Computed values

V2Co4PtGeSi4 (space group I4mm) was studied in PBEsol+DMFT, where its maximum dynamically screened moment of a d shell in the paramagnetic state equals 0.383 μB, its largest unscreened (instantaneous) d-shell local moment equals 1.869 μB and its effective mass enhancement equals 1.395.
Within PBEsol+DMFT, Ba2CuO2Cl2 (space group I4/mmm) (on the lattice of Sr2CuO2Cl2) is found to have a maximum dynamically screened moment of a d shell in the paramagnetic state of 0.791 μB and a largest unscreened (instantaneous) d-shell local moment of 0.914 μB.
PdAgCuO4 (space group Imma) (-1% biaxial strain in the (001) plane) was studied in PBEsol+DMFT, where its maximum dynamically screened moment of a d shell in the paramagnetic state equals 0.452 μB, its largest unscreened (instantaneous) d-shell local moment equals 1.137 μB and its effective mass enhancement equals 2.037.
FeCo3Pt (space group P21/m) was studied in PBEsol+DMFT, where its maximum dynamically screened moment of a d shell in the paramagnetic state equals 2.137 μB and its largest unscreened (instantaneous) d-shell local moment equals 2.555 μB.
V4CdO10 (space group Amm2) was studied in PBEsol+DMFT, where its maximum dynamically screened moment of a d shell in the paramagnetic state equals 1.020 μB and its largest unscreened (instantaneous) d-shell local moment equals 1.621 μB.
MnNiGa4 (space group P4/mmm) (on the lattice of MnNiSi4) was studied in PBEsol+DMFT, where its maximum dynamically screened moment of a d shell in the paramagnetic state equals 1.766 μB and its largest unscreened (instantaneous) d-shell local moment equals 2.466 μB.
Within PBEsol+DMFT, NbSn3S2Se6 (space group P2/m) is found to have a maximum dynamically screened moment of a d shell in the paramagnetic state of 0.207 μB, a largest unscreened (instantaneous) d-shell local moment of 1.688 μB and an effective mass enhancement of 1.124.
Within PBEsol+DMFT, V4N3 (space group R-3m) (on the lattice of Ti4N3) is found to have a maximum dynamically screened moment of a d shell in the paramagnetic state of 0.491 μB, a largest unscreened (instantaneous) d-shell local moment of 1.859 μB and an effective mass enhancement of 1.533.
LaCoIn5 (space group P4/mmm) was studied in PBEsol+DMFT, where its maximum dynamically screened moment of a d shell in the paramagnetic state equals 0.168 μB, its largest unscreened (instantaneous) d-shell local moment equals 1.414 μB and its effective mass enhancement equals 1.206.
Within PBEsol+DMFT, MnRuPtGa (space group R3m) is found to have a maximum dynamically screened moment of a d shell in the paramagnetic state of 3.698 μB and a largest unscreened (instantaneous) d-shell local moment of 3.840 μB.
Within PBEsol+DMFT, MnPt3 (space group P4/mmm) (+1.6% biaxial strain in the (001) plane) is found to have a maximum dynamically screened moment of a d shell in the paramagnetic state of 3.625 μB and a largest unscreened (instantaneous) d-shell local moment of 3.777 μB.
Within PBEsol+DMFT, FeCo2Pt5 (space group Cmmm) is found to have a maximum dynamically screened moment of a d shell in the paramagnetic state of 2.627 μB and a largest unscreened (instantaneous) d-shell local moment of 2.837 μB.
Within PBEsol+DMFT, tetrataenite (NiFe) (+1.12% shear strain between [001] and [100]) is found to have a maximum dynamically screened moment of a d shell in the paramagnetic state of 2.074 μB and a largest unscreened (instantaneous) d-shell local moment of 2.499 μB.
La2MnZnAs2S2 (space group P-4m2) (-0.5% biaxial strain in the (100) plane) was studied in PBEsol+DMFT, where its maximum dynamically screened moment of a d shell in the paramagnetic state equals 4.565 μB and its largest unscreened (instantaneous) d-shell local moment equals 4.616 μB.
CoPtPdNi5 (space group P4/mmm) was studied in PBEsol+DMFT, where its maximum dynamically screened moment of a d shell in the paramagnetic state equals 1.567 μB and its largest unscreened (instantaneous) d-shell local moment equals 1.861 μB.
Within PBEsol+DMFT, Fe2NiB2 (space group P4/mbm) is found to have a maximum dynamically screened moment of a d shell in the paramagnetic state of 0.798 μB, a largest unscreened (instantaneous) d-shell local moment of 1.886 μB and an effective mass enhancement of 2.051.
Within PBEsol+DMFT, RuAl3 (space group P63/mmc) is found to have a maximum dynamically screened moment of a d shell in the paramagnetic state of 0.061 μB, a largest unscreened (instantaneous) d-shell local moment of 1.357 μB and an effective mass enhancement of 1.053.
IrCo4Ni2 (space group R3m) was studied in PBEsol+DMFT, where its maximum dynamically screened moment of a d shell in the paramagnetic state equals 0.906 μB, its largest unscreened (instantaneous) d-shell local moment equals 1.654 μB and its effective mass enhancement equals 2.187.
Sc4Co2Cu (space group R-3m) was studied in PBEsol+DMFT, where its maximum dynamically screened moment of a d shell in the paramagnetic state equals 0.052 μB, its largest unscreened (instantaneous) d-shell local moment equals 1.393 μB and its effective mass enhancement equals 1.064.
Within PBEsol+DMFT, MnBeSeTe (space group P3m1) (on the lattice of ZnBeSeTe) is found to have a maximum dynamically screened moment of a d shell in the paramagnetic state of 4.448 μB and a largest unscreened (instantaneous) d-shell local moment of 4.495 μB.
IrCu2Ni (space group I4/mmm) (-1.6% biaxial strain in the (100) plane) was studied in PBEsol+DMFT, where its maximum dynamically screened moment of a d shell in the paramagnetic state equals 0.271 μB, its largest unscreened (instantaneous) d-shell local moment equals 1.026 μB and its effective mass enhancement equals 1.328.
LaCo2Zn2 (space group I4/mmm) was studied in PBEsol+DMFT, where its maximum dynamically screened moment of a d shell in the paramagnetic state equals 0.343 μB, its largest unscreened (instantaneous) d-shell local moment equals 1.433 μB and its effective mass enhancement equals 1.554.
Within PBEsol+DMFT, TaTiSe4 (space group P2/m) is found to have a maximum dynamically screened moment of a d shell in the paramagnetic state of 0.159 μB, a largest unscreened (instantaneous) d-shell local moment of 1.517 μB and an effective mass enhancement of 1.083.
Within PBEsol+DMFT, Ta2Ti2BiSb (space group I4mm) is found to have a maximum dynamically screened moment of a d shell in the paramagnetic state of 0.124 μB, a largest unscreened (instantaneous) d-shell local moment of 1.595 μB and an effective mass enhancement of 1.107.
MnNi3Pt (space group I4mm) (on the lattice of MnNi3Co) was studied in PBEsol+DMFT, where its maximum dynamically screened moment of a d shell in the paramagnetic state equals 3.003 μB and its largest unscreened (instantaneous) d-shell local moment equals 3.288 μB.
Pd2Pt2Ni3 (space group Cmmm) (on the lattice of Co2Pt2Ni3) was studied in PBEsol+DMFT, where its maximum dynamically screened moment of a d shell in the paramagnetic state equals 0.397 μB, its largest unscreened (instantaneous) d-shell local moment equals 1.063 μB and its effective mass enhancement equals 1.760.
Within PBEsol+DMFT, HfPdSb (space group P-62m) (-0.5% biaxial strain in the (0001) plane) is found to have a maximum dynamically screened moment of a d shell in the paramagnetic state of 0.008 μB, a largest unscreened (instantaneous) d-shell local moment of 0.705 μB and an effective mass enhancement of 1.005.
MoN (space group Pnma) was studied in PBEsol+DMFT, where its maximum dynamically screened moment of a d shell in the paramagnetic state equals 0.104 μB, its largest unscreened (instantaneous) d-shell local moment equals 1.654 μB and its effective mass enhancement equals 1.116.
TaPt2Ni (space group Pmmn) was studied in PBEsol+DMFT, where its maximum dynamically screened moment of a d shell in the paramagnetic state equals 0.115 μB, its largest unscreened (instantaneous) d-shell local moment equals 1.018 μB and its effective mass enhancement equals 1.249.
Pd2CuSn (space group P4/mmm) was studied in PBEsol+DMFT, where its maximum dynamically screened moment of a d shell in the paramagnetic state equals 0.015 μB, its largest unscreened (instantaneous) d-shell local moment equals 0.664 μB and its effective mass enhancement equals 1.018.
Mo2Co4PtGeSi4 (space group I4mm) was studied in PBEsol+DMFT, where its maximum dynamically screened moment of a d shell in the paramagnetic state equals 0.298 μB, its largest unscreened (instantaneous) d-shell local moment equals 1.762 μB and its effective mass enhancement equals 1.338.
Within PBEsol+DMFT, CrCl2 (space group P21) is found to have a maximum dynamically screened moment of a d shell in the paramagnetic state of 3.961 μB and a largest unscreened (instantaneous) d-shell local moment of 4.013 μB.